Computed values

At the DFT (r2SCAN) level, LaNi2Ag3 (space group #191) shows a La 5d PDOS at EF (states/eV/La atom) of 0.59, a La 4f PDOS at EF (states/eV/La atom) of 0.044, a Ni 3d PDOS at EF (states/eV/Ni atom) of 0.29 and an Ag 4d PDOS at EF (states/eV/Ag atom) of 0.049.
According to r²SCAN+rVV10, La6SbTe3S2 (space group #12) has a S 3p PDOS at EF (states/eV/S atom) of 0.030.